First-principles data

bare Cu(100), ordered monolayer of the carboxylic acid C12H25NO2 (R-COOH → RCOO* + ½ H2, R = 11-aminoundecyl), 3.94 molecules per nm², 1 per cell; rev-vdW-DF2; number of gauche bonds in the tails: 0 per cell; mean number of bonds to the surface: 3 per molecule; mean bond length from the molecule's O to the surface's Cu: 2.07 Å
uncoated RuO₂(110) substrate, ordered monolayer of the amine C18H39N (R-NH2 → RNH2*, R = octadecyl), molecules packed at 3.4 per nm², 2 to a cell; rev-vdW-DF2 (remark: r2SCAN+rVV10's magnetism here may be an artefact; without spin, though the layer may be magnetic); number of gauche bonds in the tails: 0 per cell; mean number of bonds to the surface: 1 per molecule; mean bond length from the molecule's N to the surface's Ru: 2.19 Å
4H-SiC (0001) bearing a single OH on each uppermost Si atom, ordered monolayer of the aminosilane C16H37NSi (O-H* + R-SiMe2(NMe2) → O-SiMe2R* + HNMe2, R = dodecyl), molecules packed at 2.44 per nm², 1 to a cell; rev-vdW-DF2 (remark: on the hexagonally stacked one of this polytype's two terraces); number of gauche bonds in the tails: 0 per cell; mean number of bonds to the surface: 1 per molecule; bond length from the molecule's Si to the surface's O: 1.68 Å
clean Ir(111), ordered monolayer of the carboxylic acid C13H26O2 (R-COOH → RCOO* + ½ H2, R = dodecyl), molecules packed at 3.93 per nm², 1 to a cell; rev-vdW-DF2; number of gauche bonds in the tails: 0 per cell; mean number of bonds to the surface: 2 per molecule; mean bond length from the molecule's O to the surface's Ir: 2.12 Å
bare tetragonal SrTiO3(001), TiO2-ended, ordered monolayer of the sulfonic acid C18H38O3S (R-SO3H → RSO3* + H*, R = octadecyl, H* on a surface anion), molecules packed at 2.2 per nm², 2 to a cell; rev-vdW-DF2; number of gauche bonds in the tails: 0 per cell; mean number of bonds to the surface: 2 per molecule; mean bond length from the molecule's O to the surface's Ti: 2.07 Å
uncoated NiAl(110) substrate, ordered monolayer of the sulfonic acid C12H26O3S (R-SO3H → RSO3* + ½ H2, R = dodecyl), molecules packed at 4.33 per nm², 1 to a cell; rev-vdW-DF2; number of gauche bonds in the tails: 0 per cell; mean number of bonds to the surface: 2 per molecule; mean bond length from the molecule's O to the surface's Al: 1.92 Å
pristine (110) surface of rutile TiO₂, ordered monolayer of the amine C4H11N (R-NH2 → RNH2*, R = butyl), molecules packed at 5.23 per nm², 2 to a cell; rev-vdW-DF2 (remark: sensitive to the slab's thickness; not every molecule is bonded to the surface); number of gauche bonds in the tails: 0 per cell; mean number of bonds to the surface: 0.5 per molecule; bond length from the molecule's N to the surface's Ti: 2.25 Å
clean Pd(111), ordered monolayer of the amine C8H19N (R-NH2 → RNH2*, R = octyl), molecules packed at 5.09 per nm², 1 to a cell; rev-vdW-DF2 (remark: r2SCAN+rVV10's magnetism here may be an artefact); number of gauche bonds in the tails: 0 per cell; mean number of bonds to the surface: 1 per molecule; bond length from the molecule's N to the surface's Pd: 2.20 Å
bare Rh(111), ordered monolayer of the amine C10H6F17N (R-NH2 → RNH2*, R = 1H,1H,2H,2H-perfluorodecyl), 2.3 molecules per nm², 1 per cell; rev-vdW-DF2; number of gauche bonds in the tails: 0 per cell; mean number of bonds to the surface: 1 per molecule; bond length from the molecule's N to the surface's Rh: 2.15 Å
β-Si₃N₄(0001) with surface densities of 6.0 nm⁻² for OH and 6.0 nm⁻² for NH, ordered monolayer of the silanetriol C11H27NO3Si (O-H* + R-Si(OH)3 → O-Si(OH)2R* + H2O, R = 11-aminoundecyl), molecules packed at 4 per nm², 2 to a cell; rev-vdW-DF2 (remark: the silanes aren't cross-linked); number of gauche bonds in the tails: 1 per cell; mean number of bonds to the surface: 1 per molecule; mean bond length from the molecule's Si to the surface's O: 1.68 Å
uncoated RuAl(110) substrate, ordered monolayer of the carboxylic acid C5H10O2 (R-COOH → RCOO* + ½ H2, R = butyl), molecules packed at 3.99 per nm², 1 to a cell; rev-vdW-DF2 (remark: r2SCAN+rVV10's magnetism here may be an artefact); number of gauche bonds in the tails: 0 per cell; mean number of bonds to the surface: 2 per molecule; mean bond length from the molecule's O to the surface's Ru: 2.12 Å